We ran rev-vdW-DF2 on AlH3F_ads on iridium (111) (remark: a bond is so stretched that an adsorbate may be little more than its pieces) and found that its shortest interfacial Al–Ir bond, adsorbate Al to surface Ir is 2.47 angstrom, its shortest interfacial H–Ir bond, adsorbate H to surface Ir is 1.63 angstrom and its Al–F bond length in the adsorbate is 1.65 angstrom.
When Al(Me-amd)(CH3)2 on IrAl(110) terminated by both Al and Ir (Me-amd: N,N'-dimethylacetamidinate) is calculated with rev-vdW-DF2, the shortest interfacial Al–Ir bond, adsorbate Al to surface Ir is 2.44 angstrom, the minimum Al(ads)-Al(surf) bond distance is 2.76 angstrom, the shortest interfacial C–Ir bond, adsorbate C to surface Ir is 2.23 angstrom, the shortest interfacial N–Al bond, adsorbate N to surface Al is 2.01 angstrom, the largest Al-C bond length inside the adsorbate is 2.42 angstrom and the Al–N bond length in the adsorbate is 2.02 angstrom.